Calculated properties

DFT (r2SCAN) run on triclinic AgPtO3 in #2 finished: enthalpy of formation = -0.40 eV atom⁻¹
DFT (r2SCAN) run on trigonal Hf5Sn2C4 in #164 finished: calculated density = 10.90 g cm⁻³, cohesion energy = 7.07 eV atom⁻¹, DOS at the Fermi level = 0.42 per eV per atom